N12-SX gives a neutral Sc vacancy defect (Vac$_\text{Sc}$) (site 3 of 3) in orthorhombic Sc$_3$In$_2$GaN$_6$ (space group Amm2, No. 38) (supercell size: 24 atoms) (remark: doubtful) a net spin moment of the cell of 3 μB and a largest spin moment on one atom of 0.509 μB. DFT (LDA) gives a vanadium dopant on a W site (next to 5 S and 1 Te) in a sheet of ordered WS$_{1.5}$Te$_{0.5}$ (1 in every 12 substituted) (remark: doubtful: the moment doesn't fit the electron count, so bands are partly filled on this k-mesh) a net spin moment of the cell of 0.805 μB and a largest spin moment on one atom of 0.281 μB. r²SCAN+rVV10 predicts that Cd substituting for In in beta-InSe (space group P63/mmc) (1 in 16) (remark: doubtful: the moment doesn't fit the electron count, so bands are partly filled on this k-mesh) has a net spin moment of the cell of 0.556 μB and a largest spin moment on one atom of 0.040 μB. DFT (PBEsol) predicts that a neutral Ba vacancy defect (Vac$_\text{Ba}$) (next to 1 I and 10 P) in monoclinic Ba$_2$P$_7$I (space group P2$_1$/m, No. 11) (supercell size: 40 atoms) (remark: doubtful) has a net spin moment of the cell of 0.492 μB and a largest spin moment on one atom of 0.070 μB. DFT (r2SCAN) predicts that a Cr dopant on a Sb site (Cr$_\text{Sb}$) (3-fold site) in stibnite antimony trisulfide (space group Pnma, No. 62) (1 in every 16 substituted) has a net spin moment of the cell of 3 μB and a largest spin moment on one atom of 2.862 μB. DFT (r2SCAN) gives Cr substituting for Ta in Ta2O5 (space group Pmmn) (6.25% Cr) a net spin moment of the cell of 1 μB. EV93 predicts that a B dopant on a Si site (B$_\text{Si}$) in rhombohedral Zn$_3$Si$_3$WO$_{12}$ (space group R3, No. 146) (1 in every 6 substituted) has a net spin moment of the cell of 1.001 μB and a largest spin moment on one atom of 0.517 μB. vdW-DF2 predicts that a Cl dopant on a S site (Cl$_\text{S}$) in tetragonal Li$_2$CuAsS$_4$ (space group I$\bar{4}$2m, No. 121) (1 in every 20 substituted) has a net spin moment of the cell of 0.999 μB and a largest spin moment on one atom of 0.136 μB.